First-principles data

A surface Zr atom (bonded to 6 O, and to O of the adsorbate; 1.1 Å below the adsorbate-free surface's top heavy atom; one of 2 alike) beside the adsorbed product of the step MoO2Cl2 → MoO2Cl* + Cl* on pristine monoclinic ZrO2(-111) (areal coverage of 0.75 per square nanometer) was studied in HSE06 ΔSCF on r²SCAN+rVV10 geometries (remark: its lab check passed, but had no case like this; its calibration, in a metal, may not carry over; the product may have lower forms; less sure for a transition metal in a compound), where its core-level Zr 3d5/2 binding energy (from the vacuum level of the adsorbate-free surface, calibrated to one measured line) equals 186.68 eV.